SCAN predicts that Pb2HfNbO6 in P4/mmm (biaxial ε∥ = +2.4%, (110) plane) has a density of states within about 0.2 eV of the Fermi energy of 0.381 states/eV per atom.
PBE predicts that LuOs2Si2 in I4/mmm (biaxial ε∥ = +3%, (100) plane) has a density of states within about 0.2 eV of the Fermi energy of 0.608 states/eV per atom.
LDA predicts that TaWS4 in P-6m2 (biaxial ε∥ = -0.5%, (0001) plane) has a density of states within about 0.2 eV of the Fermi energy of 0.388 states/eV per atom.
PW91 predicts that B11 TiAg in P4/nmm has a density of states within about 0.2 eV of the Fermi energy of 0.469 states/eV per atom.
PBE predicts that Pd2Ag3 in P4/mmm has a density of states within about 0.2 eV of the Fermi energy of 0.293 states/eV per atom.
r²SCAN gives MgLu in Pm-3m (at the lattice parameters of MgY) a density of states within about 0.2 eV of the Fermi energy of 0.952 states/eV per atom and a Fermi velocity averaged over the Fermi surface of 4.681 10⁵ m/s.
r²SCAN predicts that ordered In0.75Ga0.25Te0.75Se0.25 in Immm (uniaxial strain ∥ [100]: +2.4%) has a density of states within about 0.2 eV of the Fermi energy of 0.395 states/eV per atom and an applied uniaxial stress (σ > 0 for tension) of 1.490 GPa.
PBEsol predicts that ZrPd4AuZn2 in R-3m has a density of states within about 0.2 eV of the Fermi energy of 0.556 states/eV per atom.
LDA predicts that InVP2Br2 in P-6m2 ((0001) biaxial strain, ε∥ = +1%, ε⊥ = 0) has a density of states within about 0.2 eV of the Fermi energy of 0.591 states/eV per atom, a strain energy per atom of 1.875 meV/atom and an average in-plane stress (tensile positive) of 1.339 GPa.
optB88-vdW gives ordered PtS0.5Se0.5Te in P3m1 a density of states within about 0.2 eV of the Fermi energy of 0.306 states/eV per atom.
LAK gives W3Pt in Pm-3m (on the lattice of Ni3Pt) a density of states within about 0.2 eV of the Fermi energy of 0.505 states/eV per atom and a Fermi velocity averaged over the Fermi surface of 8.786 10⁵ m/s.
r2SCAN+rVV10 gives TiPtS2Se2 in P-3m1 (+3% biaxial strain in the (0001) plane) (remark: doubtful) a density of states within about 0.2 eV of the Fermi energy of 0.280 states/eV per atom.